{"formula": "hexagonal La2LuScO6", "sg": "#187", "xc": "LDA", "hole effective mass mh* harmonically averaged over directions [m0]": 2.241}
{"formula": "cubic Ba2Ta2O7", "sg": "#227", "case": "on the lattice of Sr2Ta2O7", "xc": "PBE", "hole effective mass mh* harmonically averaged over directions [m0]": 1.044}
{"formula": "trigonal Cu2GaScO4", "sg": "#164", "xc": "PBEsol", "remark": "doubtful", "hole effective mass mh* harmonically averaged over directions [m0]": 1.044}
{"formula": "Ruddlesden-Popper Ba3Zr2S7", "sg": "#139", "case": "-0.8% biaxial strain in the (001) plane", "xc": "PBE", "hole effective mass mh* harmonically averaged over directions [m0]": 0.824, "strain-induced change in total energy [meV/atom]": 1.467, "mean in-plane normal stress in the tension-positive convention [GPa]": -1.107}
{"formula": "orthorhombic CdHgZnTe3", "sg": "#44", "case": "-1.5% biaxial strain in the (001) plane", "xc": "r2SCAN", "hole effective mass mh* harmonically averaged over directions [m0]": 0.133, "strain-induced change in total energy [meV/atom]": 2.329, "mean in-plane normal stress in the tension-positive convention [GPa]": -0.729}
{"formula": "monoclinic ordered Hf0.5Zr0.5O2", "sg": "#7", "case": "-1.5% biaxial strain in the (001) plane, other dimensions held", "xc": "GLLB-SC", "remark": "doubtful", "hole effective mass mh* harmonically averaged over directions [m0]": 1.486}
{"formula": "orthorhombic ordered Sc0.75In0.25N", "sg": "#65", "case": "+2% uniaxial strain along [001]", "xc": "GLLB-SC", "hole effective mass mh* harmonically averaged over directions [m0]": 0.568}
{"formula": "trigonal La2ScAl3O9", "sg": "#164", "xc": "r2SCAN+rVV10", "hole effective mass mh* harmonically averaged over directions [m0]": 0.800}
{"formula": "orthorhombic Sn2BiTaO6", "sg": "#25", "xc": "PBE", "hole effective mass mh* harmonically averaged over directions [m0]": 1.396}
{"formula": "rhombohedral ScBi2GaO6", "sg": "#146", "xc": "RPBE", "remark": "doubtful", "hole effective mass mh* harmonically averaged over directions [m0]": 4.211}
{"formula": "TaNb2VO10", "sg": "Pm", "xc": "PBE+U", "hole effective mass mh* harmonically averaged over directions [m0]": 2.179}
{"formula": "tetragonal RbH8ScN4", "sg": "#85", "xc": "r2SCAN", "remark": "doubtful", "hole effective mass mh* harmonically averaged over directions [m0]": 5.362}
{"formula": "tetragonal Li2VNbO6", "sg": "#83", "xc": "PBE", "hole effective mass mh* harmonically averaged over directions [m0]": 1.810}
{"formula": "RbLi2CuO2", "sg": "I4mm", "xc": "AM05", "remark": "doubtful", "hole effective mass mh* harmonically averaged over directions [m0]": 2.304}
{"formula": "BaSrTi2O6", "sg": "P4mm", "case": "+1.5% biaxial strain in the (001) plane", "xc": "PBEsol", "remark": "doubtful", "hole effective mass mh* harmonically averaged over directions [m0]": 1.162}
{"formula": "Hf2ZrTiS8", "sg": "P-42m", "case": "at 5 GPa", "xc": "PBE", "remark": "doubtful", "hole effective mass mh* harmonically averaged over directions [m0]": 0.816}
{"formula": "rhombohedral ZnZrO3 (zinc zirconate)", "sg": "#161", "xc": "PBE", "remark": "doubtful", "hole effective mass mh* harmonically averaged over directions [m0]": 2.748}
{"formula": "Tl6SiGeF14", "sg": "Cmmm", "case": "at 4.5 GPa", "xc": "LAK", "hole effective mass mh* harmonically averaged over directions [m0]": 1.089}
{"formula": "cubic ZrI4 (zirconium tetraiodide)", "sg": "#215", "xc": "mBJ", "remark": "doubtful", "hole effective mass mh* harmonically averaged over directions [m0]": 1.526}
{"formula": "orthorhombic Mg2SnS4", "sg": "#62", "xc": "PBE", "hole effective mass mh* harmonically averaged over directions [m0]": 0.742}
{"formula": "tetragonal HfGeO4 (hafnium germanate)", "sg": "#113", "xc": "PBE", "hole effective mass mh* harmonically averaged over directions [m0]": 1.931}
{"formula": "B4 magnesium oxide", "case": "on the lattice of ZnO", "xc": "LDA", "hole effective mass mh* harmonically averaged over directions [m0]": 0.966, "Voigt–Reuss–Hill shear modulus [GPa]": 50.75, "Young's modulus (Voigt–Reuss–Hill average) [GPa]": 135.5, "second-order elastic constant C11 [GPa]": 213.3, "second-order elastic constant C12 [GPa]": 114.7, "expt.": "unstrained MgO (periclase, Fm-3m): shear modulus 130.8 GPa (298 K); unstrained MgO (rock-salt, Fm-3m): Young's modulus 300 GPa"}
{"formula": "Cd3ZnTe2Se2", "sg": "Cmm2", "case": "+1% biaxial strain in the (010) plane", "xc": "LDA", "remark": "doubtful: the gap is so narrow that the bands may be inverted", "hole effective mass mh* harmonically averaged over directions [m0]": 0.072}
{"formula": "hexagonal Lu3CuS3Te2", "sg": "#189", "xc": "PBE", "hole effective mass mh* harmonically averaged over directions [m0]": 0.664}
{"formula": "tetragonal LaYAl2O6", "sg": "#121", "case": "at 1.5 GPa", "xc": "PBE", "hole effective mass mh* harmonically averaged over directions [m0]": 1.060}
{"formula": "trigonal Mg5HgSe5Te", "sg": "#156", "xc": "WC", "hole effective mass mh* harmonically averaged over directions [m0]": 0.423}
{"formula": "cubic Mg3Y2P4", "sg": "#215", "xc": "mBJ", "hole effective mass mh* harmonically averaged over directions [m0]": 0.709}
{"formula": "YAl3O6", "sg": "R3", "case": "on the lattice of InAl3O6", "xc": "PBEsol", "remark": "doubtful", "hole effective mass mh* harmonically averaged over directions [m0]": 1.978}
{"formula": "Sc2GeSiO7", "sg": "Cm", "xc": "r2SCAN+D3(BJ)-ATM", "remark": "doubtful", "hole effective mass mh* harmonically averaged over directions [m0]": 2.989}
{"formula": "cubic double perovskite Sr2CdWO6", "case": "at 2 GPa", "xc": "r2SCAN", "remark": "doubtful", "hole effective mass mh* harmonically averaged over directions [m0]": 0.632}
{"formula": "rock-salt lithium bromide", "sg": "#225", "case": "at 1 GPa", "xc": "TPSS", "remark": "doubtful", "hole effective mass mh* harmonically averaged over directions [m0]": 0.843}
{"formula": "zinc-blende gallium phosphide", "xc": "PBE+D3", "hole effective mass mh* harmonically averaged over directions [m0]": 0.199, "expt.": "hole mass 0.5 m_e (zincblende, 300 K)"}